Calculated properties

compound & space group & system & functional & remark & result \\
\hline
rock-salt SnTe & Fm-3m & Rh substituting for Sn, 1 in 16 & r2SCAN & - & lattice constant a 6.305 Å; mean distance from the doped site to its 6 nearest neighbours 2.835 Å; change in volume per atom -3.117 % \\
Li$_2$BaSiSTe$_2$Se & Cm, monoclinic & - & HSE06 & doubtful: it includes the strain energy of another functional's geometry & formation energy -1.22 eV per atom \\
ZrTiCSe & P$\bar{6}$m2, hexagonal & neutral vacant Se site (next to 6 Zr), 32 atoms per supercell & HSE12s & - & density of states within about 0.4 eV of the Fermi level 0.275 states/eV per atom \\
Pt$_3$Cu$_4$ & R3m, rhombohedral & - & PBEsol & - & lowest optical phonon at the zone centre (negative if imaginary) 37.72 cm⁻¹ \\
Cs$_5$HBr$_4$ & I4/mmm, tetragonal & - & HSE06 & - & volume 47.5 Å³ per atom \\
Ti8C3N5 & P-1 & neutral N vacancy (site 1 of 3), 32-atom cell & r2SCAN+rVV10 & - & density of states within about 0.4 eV of the Fermi level 0.330 states/eV per atom \\
NiAu$_3$ & P4/mmm, tetragonal & - & EAM (force field) & - & volume 15.5 Å³ per atom \\
LiAgCl$_2$ & I$\bar{4}$2d, tetragonal & neutral Li on the Ag site, pure-element reservoirs, 32-atom supercell & PBEsol & - & formation energy -2.89 eV \\